DFT results

At the r2SCAN+U level, NiGeO3 (space group Pbca) shows a maximum local magnetic moment of 1.71 μB, a saturation magnetic polarisation J_s of 0.00 T and an E(lowest non-FM order) − E(FM) of -3 meV per magnetic atom. At the r2SCAN+U level, HoCuO3 (space group Pnma) (remark: 4f moments left out) shows a maximum local magnetic moment of 0.85 μB and a saturation magnetic polarisation J_s of 0.00 T. At the r2SCAN level, YMn2H (space group C2/m) shows a maximum local magnetic moment of 4.04 μB, a saturation magnetic polarisation J_s of 0.00 T, an absolute value of the spin polarization at E_F of 0.00 % and an E(lowest non-FM order) − E(FM) of -195 meV per magnetic atom. According to r2SCAN+U, Pb4Fe2Cr3Sb3O16 (space group Cm) has a maximum local magnetic moment of 3.73 μB, a saturation magnetic polarisation J_s of 0.00 T and an E(lowest non-FM order) − E(FM) of -44 meV per magnetic atom. According to r2SCAN+U, copper(II) tantalate (space group Immm) has a maximum local magnetic moment of 0.70 μB, a saturation magnetic polarisation J_s of 0.00 T and an E(lowest non-FM order) − E(FM) of -5 meV per magnetic atom. According to r2SCAN, Cu3NiPd2O6 (space group I4122) has a maximum local magnetic moment of 0.59 μB, a saturation magnetic polarisation J_s of 0.00 T and an E(lowest non-FM order) − E(FM) of -32 meV per magnetic atom. At the r2SCAN level, Mn2NTe (space group Cmcm) (remark: the magnetic order is undecided) shows a maximum local magnetic moment of 3.28 μB, a saturation magnetic polarisation J_s of 0.07 T, an absolute value of the spin polarization at E_F of 11 % and an E(lowest non-FM order) − E(FM) of -208 meV per magnetic atom. According to r2SCAN+U, perovskite ferrous titanate (space group Pnma) has a maximum local magnetic moment of 3.42 μB, a saturation magnetic polarisation J_s of 0.00 T and an E(lowest non-FM order) − E(FM) of -18 meV per magnetic atom. Experiment gives FeTiO3 (R-3) an ordered moment of 4 μB (for Fe, approximate, neutron diffraction). According to r2SCAN, Tl3MoF6 (space group I4/m) (remark: the magnetic order is undecided) has a maximum local magnetic moment of 1.70 μB, a saturation magnetic polarisation J_s of 0.18 T and an E(lowest non-FM order) − E(FM) of 0.0 meV per magnetic atom. According to r2SCAN, Co5Ge3 (space group P-62m) has a maximum local magnetic moment of 1.73 μB, a saturation magnetic polarisation J_s of 0.31 T, an absolute value of the spin polarization at E_F of 47 % and an E(lowest non-FM order) − E(FM) of -18.2 meV per magnetic atom. At the r2SCAN+U level, CaVP4O12 (space group C2/c) (remark: the magnetic order is undecided) shows a maximum local magnetic moment of 2.27 μB, a saturation magnetic polarisation J_s of 0.15 T and an E(lowest non-FM order) − E(FM) of 0.0 meV per magnetic atom. At the r2SCAN level, LiCo2 (space group Fd-3m) shows a maximum local magnetic moment of 1.91 μB, a saturation magnetic polarisation J_s of 1.04 T, an absolute value of the spin polarization at E_F of 69 % and an E(lowest non-FM order) − E(FM) of 147 meV per magnetic atom.